Computed values

| crystal | symmetry | method | computed E_gap [eV] |
|---|---|---|---|
| HgZnSeTe | R3m | WC | 0.0 |
| IrPS | Pmn2₁ | DFT-PBEsol | 1.2 |